QSGW with the vertex run on Ga2GeTe (I-42d) finished: vertex-corrected QSGW band gap = 1.28 eV, Eg^dir (QSGW + vertex) = 1.28 eV
QSGW with the vertex run on Cs2CdSnTe4 (I-42m) finished: vertex-corrected QSGW band gap = 2.12 eV, Eg^dir (QSGW + vertex) = 2.61 eV